Calculations on NaSrSb (space group P6_3/mmc) with rSCAN yield a formation energy of -0.93 eV atom⁻¹. Calculations on magnesium indium oxide (space group Cmce) with DFT-PBEsol yield a formation energy of -1.85 eV atom⁻¹. Calculations on ordered Rb0.5Na0.5CuH2 (space group F-43m) with PET-OMat-S (machine-learned potential) yield a formation energy of -0.05 eV atom⁻¹. With RPA@r2SCAN, we obtain for tin carbide (space group P6_3/mmc) a formation energy of 1.21 eV atom⁻¹. Calculations on NiCuAl4 (space group P3m1) with hybrid DFT (HSE06) (remark: doubtful: it includes the strain energy of another functional's geometry) yield a formation energy of -0.20 eV atom⁻¹. Calculations on germanium phosphide (space group Cmc2_1) with rev-vdW-DF2 yield a formation energy of 0.00 eV atom⁻¹. As measured, GeP (C2/m) has a formation enthalpy of -21 kJ/mol (298.15 K). With DFT (r2SCAN), we obtain for MgScBi (space group P4/nmm) a formation energy of -0.47 eV atom⁻¹. With DFT-PBEsol, we obtain for SrCaFePbO6 (space group F-43m) a formation energy of -1.81 eV atom⁻¹. With RPA@r2SCAN, we obtain for KRuO3 (space group Pm-3m) a formation energy of -1.21 eV atom⁻¹. Calculations on Hf2TaSe3Te3 (space group P3m1) with hybrid DFT (HSE06) (remark: doubtful: it includes the strain energy of another functional's geometry) yield a formation energy of -1.02 eV atom⁻¹. With rVV10, we obtain for Sr3Bi2O4Te2 (space group R-3m) a formation energy of -1.77 eV atom⁻¹. Calculations on ordered Cd0.2Hg0.4Zn0.4Se (space group R3m) with AM05 (remark: doubtful: it includes the strain energy of another functional's geometry) yield a formation energy of -0.45 eV atom⁻¹. With DFT (r2SCAN), we obtain for ordered AlAs0.75Sb0.25 (space group I2_12_12_1) a formation energy of -0.51 eV atom⁻¹. With MS0, we obtain for Rb4AuH3 (space group Fmmm) (remark: doubtful: it includes the strain energy of another functional's geometry) a formation energy of -0.22 eV atom⁻¹. With r2SCAN+D3(BJ)-ATM, we obtain for C13H9BrN2O2Te (space group P21/c) a formation energy of -0.07 eV atom⁻¹. Calculations on CaAg6Si2 (space group P4/mmm) with PET-OMAD-S (machine-learned potential) yield a formation energy of -0.17 eV atom⁻¹. With hybrid DFT (HSE06), we obtain for NiCu5 (space group R32) a formation energy of 0.05 eV atom⁻¹. Calculations on PdPtSi (space group P4/nmm) with DFT (r2SCAN) yield a formation energy of -0.71 eV atom⁻¹. With MACE-MPA-0 (machine-learned potential), we obtain for barium titanium sulfide (space group Pm-3m) a formation energy of -1.61 eV atom⁻¹. Calculations on HfRuGe (space group P-62m) with hybrid DFT (HSE06) (remark: doubtful: it includes the strain energy of another functional's geometry) yield a formation energy of -0.90 eV atom⁻¹. With N12, we obtain for C8H7SbS2 (space group P2_1) (remark: doubtful: it includes the strain energy of another functional's geometry) a formation energy of 0.16 eV atom⁻¹. Calculations on CsFeF6 (space group R-3m) with hybrid DFT (HSE06) (remark: doubtful: it includes the strain energy of another functional's geometry) yield a formation energy of -2.12 eV atom⁻¹. Calculations on ordered GaSe0.75S0.25 (space group P3m1) with r2SCAN+D3(BJ) yield a formation energy of -0.71 eV atom⁻¹. With hybrid DFT (HSE06), we obtain for VGaS2 (space group R-3m) (remark: doubtful: it includes the strain energy of another functional's geometry) a formation energy of -0.66 eV atom⁻¹. With hybrid DFT (HSE06), we obtain for TiNbCo2Cu (space group Ama2) a formation energy of 0.09 eV atom⁻¹. Calculations on Ca3In (space group Cmcm) with BEEF-vdW (remark: doubtful: it includes the strain energy of another functional's geometry) yield a formation energy of -0.24 eV atom⁻¹. Calculations on GdLa3O (space group P4/mmm) with hybrid DFT (HSE06) yield a formation energy of -1.14 eV atom⁻¹. Calculations on Hf2TiCrN4 (space group Pmm2) with SevenNet-l3i5 (machine-learned potential) yield a formation energy of -1.40 eV atom⁻¹. Calculations on Cu5Al4 (space group I4/mmm) with mBEEF (remark: doubtful: it includes the strain energy of another functional's geometry) yield a formation energy of -0.22 eV atom⁻¹. Calculations on Mg3Zn3Se4Te2 (space group P3m1) with AM05 yield a formation energy of -0.78 eV atom⁻¹. Calculations on Au2CuIn4 (space group R-3m) with DFT-PBEsol yield a formation energy of -0.16 eV atom⁻¹. With DFT (r2SCAN), we obtain for HfZrTaO6 (space group Cmmm) a formation energy of -3.36 eV atom⁻¹.